{"compound": "Sc-Pb compound Sc5Pb3", "space_group": "P63/mcm", "method": "r²SCAN+D4", "net spin moment [Bohr magnetons per atom]": 0.1}